First-principles data

* Ir(111) (Fm-3m)/KNdTe2(10-14) (R-3m), lattice match 2: r2SCAN+rVV10 with HSE06 band edges (remark: this method failed a lab check: a barrier's change between two metals on one substrate; 4f levels left out) n-type Schottky barrier 0.619 eV, p-type Schottky barrier 0.970 eV
* K(110) (Im-3m)/K2S(110) (Fm-3m), lattice match 2: r2SCAN+rVV10 with HSE06 band edges (remark: this method failed a lab check: a barrier's change between two metals on one substrate) n-type Schottky barrier 0.777 eV, p-type Schottky barrier 2.58 eV
* Hf5Te4(110) (I4/m)/Te(10-10) (P3121): r2SCAN+rVV10 with HSE06 band edges (remark: this method failed a lab check: a barrier's change between two metals on one substrate) n-type Schottky barrier 0.468 eV, p-type Schottky barrier -0.0564 eV
* Cu2GeTe3(010) (Imm2)/Al2O3(0001) (R-3c): r2SCAN+rVV10 with HSE06 band edges (remark: this method failed a lab check: a barrier's change between two metals on one substrate) n-type Schottky barrier 4.90 eV, p-type Schottky barrier 3.30 eV; vs measured: Cu2Te3Ge on Al2O3 (amorphous): Schottky barrier for electrons 3.6 eV (film, internal photoemission)
* Ti2AlC(0001) (P63/mmc)/Mg3P2O8(011) (P21/c): r2SCAN+rVV10 with HSE06 band edges (remark: this method failed a lab check: a barrier's change between two metals on one substrate) n-type Schottky barrier 2.25 eV, p-type Schottky barrier 5.00 eV
* Ag(110) (Fm-3m)/BaSiF6(11-20) (R-3m): r2SCAN+rVV10 with HSE06 band edges (remark: this method failed a lab check: a barrier's change between two metals on one substrate) n-type Schottky barrier 3.74 eV, p-type Schottky barrier 6.58 eV
* 1L α-In2Se3 (octahedral In down)/Pd(110) interface: r2SCAN+rVV10 with HSE06 band edges (remark: this method failed a lab check: a barrier's change between two contacts, against spectra) n-type Schottky barrier -0.210 eV, p-type Schottky barrier 1.75 eV
* Al(100) (Fm-3m)/ZnAs2(100) (P21/c): r2SCAN+rVV10 with HSE06 band edges (remark: this method failed a lab check: a barrier's change between two metals on one substrate) n-type Schottky barrier 0.480 eV, p-type Schottky barrier 0.400 eV